First-principles data

Q: What does r2SCAN+rVV10 give for Nb_2 supported on CH3-passivated Si(111), every top-layer Si atom capped by a single CH3 (lowest-energy flat-lying configuration)?
A: The shortest intracluster Nb–Nb distance is 2.09 angstrom, the distance to the nearest surface H atom is 2.21 angstrom, the Bader net charge on the supported cluster (positive = electron-deficient) is 0.18 e, the net Hirshfeld spin moment of the cluster is 0.0 Bohr magnetons and the binding energy of the cluster to the surface, relative to the free cluster in the same frozen geometry (positive if bound) is 0.60 eV.

Q: What does optB86b-vdW on r2SCAN geometries give for Mn diffusion via vacancies in HfB2 (space group P6/mmm, no. 191) (occupying the Hf lattice site, associated with a missing Hf atom) (remark: not checked against measurements; may not be converged with the cell's size)?
A: The solute–vacancy binding enthalpy at 0 K (positive when the pair is bound) is -0.07 eV.